formula & symmetry & method & remark & energy of mixing from PdSeS and PdTeS in the Pca21 structure [meV/atom] \\
\hline
Pd4Te3SeS4 & P1 & LDA & doubtful: it includes the strain energy of another functional's geometry & 20.33 \\